{"formula": "HgCrSeO₆", "sg": "#5", "xc": "r2SCAN meta-GGA", "avg. Bader vol. (Hg) [Å3]": 17.8, "avg. Bader vol. (Cr) [Å3]": 6.8, "avg. Bader vol. (Se) [Å3]": 6.5, "avg. Bader vol. (O) [Å3]": 12.3}
{"formula": "BaMo(PO4)2", "sg": "P-3", "xc": "r2SCAN+U", "avg. Bader vol. (Ba) [Å3]": 24.5, "avg. Bader vol. (Mo) [Å3]": 10.5, "avg. Bader vol. (P) [Å3]": 2.8, "avg. Bader vol. (O) [Å3]": 15.3}
{"formula": "Ag₃Au₃In₂", "sg": "#47", "xc": "r2SCAN meta-GGA", "avg. Bader vol. (Ag) [Å3]": 17.1, "avg. Bader vol. (Au) [Å3]": 20.8, "avg. Bader vol. (In) [Å3]": 16.7}
{"formula": "TbPdAl", "sg": "#189", "xc": "r2SCAN meta-GGA", "avg. Bader vol. (Tb) [Å3]": 17.3, "avg. Bader vol. (Pd) [Å3]": 28.2, "avg. Bader vol. (Al) [Å3]": 14.0}
{"formula": "HfRhIrSn", "sg": "#216", "xc": "r2SCAN meta-GGA", "avg. Bader vol. (Hf) [Å3]": 12.4, "avg. Bader vol. (Rh) [Å3]": 17.9, "avg. Bader vol. (Ir) [Å3]": 21.5, "avg. Bader vol. (Sn) [Å3]": 16.1}
{"formula": "Fe3Al2Si3", "sg": "P-1", "xc": "r2SCAN meta-GGA", "avg. Bader vol. (Fe) [Å3]": 15.1, "avg. Bader vol. (Al) [Å3]": 5.6, "avg. Bader vol. (Si) [Å3]": 13.1}
{"formula": "PbFCl-type zirconium oxide sulfide", "xc": "r2SCAN meta-GGA", "avg. Bader vol. (Zr) [Å3]": 10.8, "avg. Bader vol. (O) [Å3]": 10.2, "avg. Bader vol. (S) [Å3]": 20.4}
{"formula": "Zr₆GeP₂", "sg": "#189", "xc": "r2SCAN meta-GGA", "avg. Bader vol. (Zr) [Å3]": 17.1, "avg. Bader vol. (Ge) [Å3]": 22.8, "avg. Bader vol. (P) [Å3]": 24.0}
{"formula": "NaPb2PuCl8", "sg": "P2/m", "xc": "r2SCAN+U", "avg. Bader vol. (Na) [Å3]": 9.8, "avg. Bader vol. (Pb) [Å3]": 24.7, "avg. Bader vol. (Pu) [Å3]": 20.8, "avg. Bader vol. (Cl) [Å3]": 35.5}
{"formula": "Rb₃Nb₂Br₉", "sg": "#194", "xc": "r2SCAN+rVV10", "avg. Bader vol. (Rb) [Å3]": 28.7, "avg. Bader vol. (Nb) [Å3]": 14.0, "avg. Bader vol. (Br) [Å3]": 36.0}
{"formula": "C₁₁H₈BrHgI₂N₃O", "sg": "#12", "xc": "r2SCAN+rVV10", "avg. Bader vol. (Br) [Å3]": 38.7}
{"formula": "BaPbMgTe3", "sg": "P21/m", "xc": "r2SCAN+rVV10", "avg. Bader vol. (Ba) [Å3]": 29.7, "avg. Bader vol. (Pb) [Å3]": 28.0, "avg. Bader vol. (Mg) [Å3]": 7.3, "avg. Bader vol. (Te) [Å3]": 50.9}